Calculated properties

When monoclinic Pt3PdGeSi3 (Pm, no. 6) (+1% biaxial strain in the (010) plane) is calculated with PET-MAD-S 1.6 (machine-learned potential), the energy relative to the unstrained cell is 1.563 meV/atom and the mean in-plane stress, positive in tension is 1.681 GPa.
We ran SevenNet-l3i5 (machine-learned potential) on cubic Si4GeC3 (P-43m, no. 215) (+1% uniaxial strain along [111], other dimensions held) and found that its energy relative to the unstrained cell is 0.950 meV/atom and its uniaxial stress, positive in tension is 2.348 GPa.
When monoclinic ZrGeSi (C2/c, no. 15) (-3.6% uniaxial strain along [001]) is calculated with PET-OMat-S (machine-learned potential), the energy relative to the unstrained cell is 16.68 meV/atom and the uniaxial stress, positive in tension is -8.531 GPa.
We ran MACE-MPA-0+D3(BJ) (machine-learned potential) on trigonal InGa7Se8 (P3m1, no. 156) (-3% biaxial strain in the (0001) plane) and found that its energy relative to the unstrained cell is 15.98 meV/atom and its mean in-plane stress, positive in tension is -3.643 GPa.
We ran PET-OMAD-S (machine-learned potential) on rhombohedral Mo4Te3 (R-3m, no. 166) (+0.8% biaxial strain in the (0001) plane) and found that its energy relative to the unstrained cell is 1.529 meV/atom and its mean in-plane stress, positive in tension is 1.637 GPa.
We ran PBE on monoclinic Zn3SSeTe (Cm, no. 8) (-2.4% uniaxial strain along [010], other dimensions held) and found that its energy relative to the unstrained cell is 5.035 meV/atom and its uniaxial stress, positive in tension is -2.517 GPa.
When a sheet of zirconium(IV) sulfide (ZrS2) (-1.5% biaxial strain in its plane) is calculated with PBEsol, the energy relative to the unstrained cell is 5.410 meV/atom and the mean in-plane stress, positive in tension is -1.502 N/m.
We ran SevenNet-l3i5 (machine-learned potential) on monoclinic Mg3Zn2O5 (C2/m, no. 12) (-1.5% uniaxial strain along [001]) and found that its energy relative to the unstrained cell is 1.687 meV/atom and its uniaxial stress, positive in tension is -3.609 GPa.
We ran PBE on Zr6GaSn (P-6m2) (-2% biaxial strain in the (0001) plane) and found that its energy relative to the unstrained cell is 12.44 meV/atom and its mean in-plane stress, positive in tension is -4.481 GPa.
When a sheet of Cr3CoS4Br4 (-1.2% uniaxial strain along a shortest lattice vector) is calculated with PET-OMat-S (machine-learned potential), the energy relative to the unstrained cell is 1.186 meV/atom and the uniaxial stress, positive in tension is -1.192 N/m.
When orthorhombic In3PSb2 (Imm2, no. 44) (+1.5% uniaxial strain along [100]) is calculated with revPBE, the energy relative to the unstrained cell is 1.118 meV/atom and the uniaxial stress, positive in tension is 0.858 GPa.
When monoclinic GeSi5N8 (Pm, no. 6) (+2.25% biaxial strain in the (001) plane, other dimensions held) is calculated with PBEsol, the energy relative to the unstrained cell is 17.66 meV/atom and the mean in-plane stress, positive in tension is 11.37 GPa.